First-principles data

Compound  Space group  Case  Theory  Remark  Result
I4/mmm Pt2Si(112) roughened by a half-monolayer strip of its own atoms between two straight steps  -  steps about 11.2 Å apart, 91 Å² surface cell  PBEsol + Boltzmann transport  the same calculation in r2SCAN missed its lab check on pure metals  1 - p (0 for a specular surface) 0.894; one surface's contribution to (ρ − ρ0)d in a thick film, averaged over all current directions 26.97 μΩ cm nm; (ρ − ρ_bulk)·t per surface of a thick film (current along [111̄], ∥ steps) 20.05 μΩ cm nm; Δρ⊥·t per surface in the large-thickness limit (current across the steps, along [11̄0]) 33.85 μΩ cm nm
sapphire (Al₂O₃)  -  phosphorus replacing oxygen (P_O), with the pure elements as reservoirs  HSE06  not checked against measurements  formation energy ΔEf with the Fermi level at the center of the bandgap 10.86 eV; lowest-formation-energy charge state at midgap 0.00 e; ΔEf(q = +5) with the Fermi energy at the VBM -5.00 eV; ΔEf(q = +4) with the Fermi energy at the VBM -2.77 eV; ΔEf(q = +3) with the Fermi energy at the VBM 0.15 eV; ΔEf(q = +1) with the Fermi energy at the VBM 7.22 eV
amorphous InGaZnO₄  -  In atom (neighbours O at 2.08, 2.09, 2.17, 2.22, 2.25 and 2.29 Å; nearest metal Zn at 3.13 Å; 5.13 Å from the defect) at interstitial H (charge 0; as H on metal; nearest metals Zn at 1.7 Å, Zn at 1.7 Å, Ga at 3.1 Å, Ga at 3.2 Å and Zn at 3.4 Å)  LAK on r2SCAN geometries  a learned potential made the glass; the structure isn't a minimum in HSE06; the isotropic part lacks core polarization; this form is never the stable one in HSE06  isotropic part of the ¹¹⁵In hyperfine tensor -27.6 MHz; smallest-magnitude eigenvalue of the In-115 hyperfine matrix -26.8 MHz; A_mid(¹¹⁵In) (hyperfine principal value of intermediate magnitude) -27.7 MHz; principal hyperfine parameter Aii of ¹¹⁵In (largest in magnitude) -28.2 MHz
polar orthorhombic (Pca21) HfO₂ with Ce on 6.25% of the cation sites  -  (001) film at -3% biaxial strain, one quasi-random Hf30Ce2O64 cell, single domain, axis 1 the long one and 3 along the polarization as counted from fluorite  r2SCAN+rVV10  not checked against measurements; functionals disagree widely  clamped-film piezoelectric coefficient d33,f along the film normal -1.38 pm/V
La–Al co-doped polar o-phase ZrO₂ (Pca2_1) with La on 6.25% and Al on 6.25% of cation sites, compensated by vacancies on 3.12% of O sites  -  stress-free, one quasi-random Zr28La2Al2O62 cell, uniform polarization reversal through the tetragonal structure  r2SCAN+rVV10  not checked against measurements; the polar phase is strongly distorted; the reversed state isn't stable  barrier height to the tetragonal (t) phase 0.8 meV per formula unit
amorphous Ga₂O₃  -  Ga atom (bonded to 4 O; 3.50 Å from the defect) at interstitial H (charge -1; as a hydroxyl; nearest metals Ga at 2.4 Å, Ga at 2.4 Å, Ga at 2.8 Å, Ga at 3.2 Å and Ga at 3.4 Å)  HSE06 on r2SCAN geometries  such values missed their lab check; a learned potential made the glass; metals trap two of the electrons, and in HSE06 such forms are almost never as stable as charge +1; includes a lasting rearrangement of the glass  ⁷¹Ga NMR quadrupolar coupling parameter C_Q 16.1 MHz
Pca2₁ ZrO₂ with La on 6.25% and Ta on 6.25% of the cation sites  -  stress-free, one quasi-random Zr28La2Ta2O64 cell, uniform polarization reversal with the polar and spacer layers swapping roles  r2SCAN  the same calculation in r2SCAN+rVV10 missed its lab check; real films switch at far lower fields  intrinsic coercive field from max. dE/dP along the path, forward switching 6.9 MV/cm; intrinsic coercive field from max. dE/dP along the path, backward switching 8.3 MV/cm
Pd₂Si  P6̄2m, no. 189  random vacancies on the Si sublattice, 3.2 per 100 lattice sites, or 10% of the Si sites, atoms at rest, averaged over directions  LDA + Kubo-Greenwood on PBEsol geometries  not checked against measurements; part may come from the host's own distortion; many defects may have changed form on relaxing  ρ_res 64.3 μΩ-cm; concentration-normalised residual resistivity of the defects 20 μΩ cm per % of sites
reaction TaNCl* + H* → TaN* + HCl* on N-terminated ε-TaN(10-11)  -  -  optB88-vdW//rev-vdW-DF2  the same calculation in rev-vdW-DF2 missed its lab check; only an estimate, as no saddle converged; a reactant or product has no intact minimum  barrier height from the separately adsorbed reactants 3.55 eV
near-interface Si dangling bond with three C neighbours at nitrided SiO₂ on the (0001) and (000-1) faces of 4H-SiC  -  0.7 Å into the 4H-SiC from interface 1, the Si face, (0001), of 4H-SiC against nitrided SiO2, total charge 0, reaction: Si-H + H2O → Si-OH + H2  HISS  one path at one site in one model; not checked against measurements  ΔE‡ (forward) 1.44 eV; reverse reaction barrier 2.66 eV; ΔE = E_final − E_initial -1.22 eV
Ge(100)-(2×1), with one H on each dimer atom  -  etch step (*Ge)2(*GeH)GeF + HF(g) + H2O(g) → (*Ge)(*GeH)GeF2 + *GeH + H2O(g) (HF breaking the Ge-Ge back bond, with H2O as the proton's relay), 1.28 nm² cell  transition-state theory on HSE06-D3(BJ)//r2SCAN+rVV10 with a ωB97M-V cluster correction  r2SCAN+rVV10 missed its lab check on barriers  log10 k (k in s⁻¹, reaction from the adsorbed state, 25 °C) -17.3; log10 k (k in s⁻¹, reaction from the adsorbed state, 250 °C) -4.4; log10 k (k in s⁻¹, reaction from the adsorbed state, 600 °C) 2.4
Hf₀.₅Zr₀.₅O₂, orthorhombic, space group Pbcn (No. 60)  -  clamped to the polar phase's (001) plane at 0% biaxial strain, in its own lowest orientation, one quasi-random Hf16Zr16O64 cell  r2SCAN+rVV10  -  unit-cell volume per cation site 37.11 Å³; half the trace of the in-plane stress tensor (tensile positive) 4.7 GPa